Calculated properties

Formula & Space group & Theory & Result \\
\hline
ScCmSe3 & Cmcm & r2SCAN shifted to the HSE06 gap & calculated absorption onset relative to the band gap 0.87 eV; photon energy hν at the 10 per micron onset of direct absorption 2.59 eV; direct-transition absorption coefficient α(589 nm) 4.6 per μm; ideal solar cell efficiency for a 0.5 μm thick absorber with direct absorption only 12.5 % \\
C₁₄H₁₈Br₂N₂O₂ & P2₁/c & DFT-HSE06 & calculated direct band gap 3.72 eV; calculated Eg^SOC 3.72 eV \\
GdInRh & P-62m & DFT-r2SCAN & absorption cross section per unit volume of a small sphere in water from 400 to 700 nm 16 μm²/μm³; absorption cross section per unit volume of a small sphere in water from 700 to 1350 nm 6.8 μm²/μm³ \\
NaRhP2O7 & P21 & r2SCAN shifted to the HSE06 gap & photon energy hν at the 1 per micron onset of direct absorption 3.70 eV; calculated absorption onset relative to the band gap 0.18 eV; photon energy hν at the 10 per micron onset of direct absorption 4.33 eV; direct-transition absorption coefficient α(589 nm) 0.00 per μm; ideal solar cell efficiency for a 0.5 μm thick absorber with direct absorption only 0.5 % \\